Calculated properties

SnTcBr6 (C2/m)
functional: HSE
calculated E_g^dir: 1.36 eV

Ag4Pt (C2/m)
functional: r²SCAN
Pt 5d projected DOS at the Fermi level (states/eV per Pt atom): 0.39
Ag 4d projected DOS at the Fermi level (states/eV per Ag atom): 0.050